DFT results

At the hybrid DFT (HSE06) level, interstitial N in wurtzite GaN (P63mc) (charge +1, spin 1, about Cs symmetry, nucleus: N with 1 N at 1.26 Å and 2 Ga at 1.96 Å, part of the defect and with the most spin, mean of 2 alike) shows an isotropic ¹⁴N hyperfine coupling a of 12.1 MHz, an axial ¹⁴N hyperfine coupling b (A∥ = a + 2b) of 12.8 MHz, a quadrupole coupling eQVzz/h of ¹⁴N of 0.60 MHz, a field-gradient asymmetry η of 0.46, a net spin on the atom (in its Voronoi cell) of 0.807 electrons and a net s spin on the atom (in its PAW sphere) of 0.018 electrons.
According to DD-PBE0 on HSE06 geometries, Sb(Si) in beta-N4Si3 (charge 0, spin 1/2, about Cs symmetry, nucleus: N with 3 Si at 1.75 Å, 2.92 Å from the atom with the most spin) (remark: this charge is never the stable one) has an isotropic ¹⁴N hyperfine coupling a of 7.32 MHz, an axial ¹⁴N hyperfine coupling b (A∥ = a + 2b) of 1.60 MHz, a quadrupole coupling eQVzz/h of ¹⁴N of -2.12 MHz and a net spin on the atom (in its Voronoi cell) of 0.045 electrons.